PBE+D3(BJ) predicts that tetragonal barium tin tetrafluoride (remark: doubtful) has a lattice constant c of 10.87 Å and a mean spacing of the layers of 10.87 Å. As measured, it has a = 4.356, c = 11.289 Å (tetragonal).
r²SCAN+D3(BJ) predicts that a P atom occupying a Se lattice site (site 3 of 5) in trigonal Pt$_3$TeSe$_5$ (space group P3m1, trigonal) (20% P substitution) (remark: doubtful) has a lattice constant c of 15.36 Å.
r²SCAN+rVV10 predicts that B at a substitutional site (site 2 of 2) in rhombohedral carbon (space group R-3m, rhombohedral) (1 of 64 replaced) (remark: doubtful) has a lattice constant c of 20.61 Å.
PBE predicts that Sb substituting for Cd (next to 4 Te) in Cd5Se2Te3 (space group I-4m2) (20% Sb) has a lattice constant c of 34.55 Å, a mean distance from the doped site to its 4 nearest neighbours of 3.110 Å and a change in volume per atom of 4.557 %.
PBEsol predicts that tetragonal HfZr$_2$WO$_8$ (space group P-4m2, tetragonal) (remark: doubtful) has a lattice constant c of 10.04 Å.
PBEsol gives a P atom occupying an O lattice site in tetragonal Sc$_2$BiO$_4$Cl (space group P4/mmm, tetragonal) (6.25% P substitution) a lattice constant c of 9.373 Å, a mean distance from the doped site to its 2 nearest neighbours of 2.418 Å and a change in volume per atom of 4.542 %.
PBE+D3(BJ) predicts that an I atom occupying a Te lattice site (next to 3 Ga) in trigonal ordered In$_{0.5}$Ga$_{0.5}$Se$_{0.5}$Te$_{0.5}$ (space group P3m1, trigonal) (1 of 8 replaced) (remark: doubtful) has a lattice constant c of 16.68 Å.
r²SCAN+D3(BJ) gives P substituting for Te (next to 3 Pt) in HfPt3Se4Te4 (space group P3) (1 in 12) (remark: doubtful) a lattice constant c of 5.743 Å and a change in volume per atom of -2.421 %.
PBEsol gives a Cl atom occupying a S lattice site in kesterite-type copper zinc tin sulphide (25% Cl substitution) a lattice constant c of 10.83 Å, a mean distance from the doped site to its 4 nearest neighbours of 2.594 Å and a change in volume per atom of 1.806 %.
r2SCAN predicts that a Sn atom occupying a Hf lattice site in tetragonal hafnium dioxide (space group P4$_2$/nmc, tetragonal) (1 of 8 replaced) (remark: doubtful) has a lattice constant c of 5.182 Å, a mean distance from the doped site to its 4 nearest neighbours of 2.005 Å and a change in volume per atom of 0.409 %.
PBEsol predicts that F substituting for O in RbAuO (space group I4/mmm) (25% F) has a lattice constant c of 5.736 Å, a mean distance from the doped site to its 2 nearest neighbours of 2.614 Å and a change in volume per atom of 3.306 %.
r2SCAN gives a N atom occupying an O lattice site (site 1 of 4) in tetragonal WRe$_2$O$_9$ (space group P4/mmm, tetragonal) (11.1% N substitution) (remark: doubtful) a lattice constant c of 11.96 Å, a mean distance from the doped site to its 2 nearest neighbours of 1.955 Å and a change in volume per atom of 4.206 %.
PBEsol predicts that an In atom occupying a Hg lattice site (next to 3 Sb) in hexagonal K$_2$Hg$_2$BiSb (space group P-6m2, hexagonal) (1 of 8 replaced) (remark: doubtful) has a lattice constant c of 10.10 Å.
PBE+D3(BJ) predicts that Cl substituting for S (next to 3 Mo) in TaMoS2Se2 (space group P3m1) (under -1.5% of biaxial strain in the (0001) plane, 25% Cl) (remark: doubtful) has a lattice constant c of 12.44 Å.
PBE predicts that a Sb atom occupying a S lattice site in rhombohedral germanium(II) sulfide (space group R3m, rhombohedral) (biaxial ε$_∥$ = -3% on (0001), 12.5% Sb) (remark: doubtful) has a lattice constant c of 11.23 Å.
PBEsol gives a S atom occupying a N lattice site in tetragonal TiNbN$_2$ (space group I4$_1$/amd, tetragonal) (25% S substitution) a lattice constant c of 8.367 Å, a mean distance from the doped site to its 6 nearest neighbours of 2.485 Å and a change in volume per atom of 20.39 %.